[r2SCAN+rVV10] tetragonal neptunium antimonide (NpSb) [P4/mmm]: Vzz(Sb) = 22.5 ×10²¹ V/m², EFG asymmetry parameter η at the Sb site = 0.10, abs(CQ) for Sb = 295 MHz, highest NQR transition frequency for Sb = 88.3 MHz